Crystal & System & Functional & Remark & ⁶⁹Ga isotropic hyperfine coupling constant [MHz] & ⁶⁹Ga principal hyperfine coupling (smallest in magnitude) [MHz] & Intermediate-magnitude principal value of the ⁶⁹Ga hyperfine tensor [MHz] & Largest-magnitude ⁶⁹Ga A-tensor principal component [MHz] \\
\hline
a-InGaZnO$_4$ at a low density of 5.24 g/cm³ & Ga atom (neighbours O at 1.81, 1.84, 1.85 and 1.88 Å; nearest metal Ga at 3.04 Å; 4.34 Å from the defect) at an O vacancy (charge +1; the missing O was bonded to 2 Ga and 1 Zn; nearest metals Ga at 1.7 Å, Ga at 1.8 Å, Zn at 3.3 Å, Ga at 3.9 Å and In at 3.9 Å) & HSE06 on r2SCAN geometries & not checked against measurements; a learned potential made the glass; this method's Ga and In couplings were 30 to 70% too small in two measured radicals; the isotropic part lacks core polarization; this form is never the stable one in HSE06 & 86.0 & 83.0 & 83.0 & 92.0 \\
amorphous Ga2O3 & Ga atom (neighbours O at 1.90, 2.01, 2.01, 2.05 and 2.18 Å; H at 1.73 Å; nearest metal Ga at 2.96 Å; 1.73 Å from the defect) at an O vacancy holding one H (charge 0; as H on metal; the missing O was bonded to 3 Ga; nearest metals Ga at 2.2 Å, Ga at 2.4 Å, Ga at 2.6 Å, Ga at 3.1 Å and Ga at 3.3 Å) & HSE06 on r2SCAN geometries & not checked against measurements; a learned potential made the glass; this method's Ga and In couplings were 30 to 70% too small in two measured radicals; the isotropic part lacks core polarization; this form is never the stable one in HSE06 & 37.5 & 35.3 & 35.5 & 41.6 \\